Simulation summary

Q: What does DFT (PBEsol) give for a neutral Ge-site vacancy in Ag3GeS4 (space group I-42m, tetragonal) (pure-element reservoirs, 32-atom supercell)?
A: The formation energy is 4.0 eV.

Q: What does DFT-LDA give for neutral antisite As on the P sublattice (site 2 of 6) in In2Ga2P3As (space group Pm, monoclinic) (pure-element reservoirs, 32-atom supercell) (remark: doubtful: it includes the strain energy of another functional's geometry)?
A: The formation energy is 0.0 eV.